First-principles data

compound	space group	system	functional	remark	result
LiInI4O12	-	Ti substituting for I (site 2 of 2) in a sheet, 1 in 8	HISS	doubtful	calculated maximum gap around the Fermi energy 4.052 eV
PtAu₈Ag₆ intermetallic	R3̄, no. 148	neutral gold monovacancy (VAu) (next to 6 Ag and 7 Au), 30-atom supercell, referenced to the pure elements	PET-MAD-S 1.6 (machine-learned potential)	-	E_form 0.53 eV